Compound & Case & Functional & Remark & Adsorption energy for molecular (undissociated) adsorption, negative if favourable [eV] \\
\hline
HfO$_{2}$(-111) (monoclinic, hydroxylated, terminal OH 2.3/nm², bridging OH 2.3/nm²) & HfCl4 adsorbed on a full inhibitor layer of butanethiol (bound by BuSH + OH* → C4H9S* + H2O; 3.8 per nm²), simulation cell cross-section 1.31 nm² & optB88-vdW//r2SCAN+rVV10 & not checked against measurements; it binds more strongly between the inhibitors & -1.08 \\